cubic Y2O3 in Ia-3, vacancy of O next to a vacancy of O, charge -1, spin 1/2, about C2 symmetry, nucleus: Y with 6 O at 2.24 to 2.38 Å, 3.95 Å from the atom with the most spin, mean of 2 alike | r²SCAN on HSE06 geometries (remark: hardly checked against measurements for such a metal; the orbital term is left out, and may be large; the isotropic part lacks core polarization) | ⁸⁹Y Fermi contact coupling a_iso: -1.31 MHz | ⁸⁹Y uniaxial hyperfine constant (A∥ − a_iso)/2: -1.21 MHz